## B-Lu codoped zincblende AlN with 16.7% and 16.7% of the cations replaced, respectively, relaxed lattice parameters and positions (zero stress), one Al32B8Lu8N48 SQS, no configurational averaging
HSE06 on r2SCAN+rVV10 geometries results
remark: not checked against measurements
E_VBM − E_VBM(wurtzite), aligned at the anions: 0.11 eV
conduction band edge position relative to the wurtzite conduction band edge, aligned at the anions: -0.84 eV

## hydroxylated (-111) surface of monoclinic ZrO2 with 4.5 bridging OH groups per nm², surface Zr atom (bonded to 6 O, and to N of the adsorbate; 1.3 Å below the adsorbate-free surface's top heavy atom) beside the adsorbed product of the step O-H* + O-Hf(NMe2)3* → (O)2Hf(NMe2)2* + HNMe2 (earlier: Hf(NMe2)4 binds at O-H and loses NMe2 as HNMe2), θ = 0.75 nm⁻²
r2SCAN+rVV10 results
remark: the product may have lower forms
d_min(Zr–O): 2.10 Å
d_max(Zr–O): 2.21 Å
Zr–N bond length to the adsorbate: 2.40 Å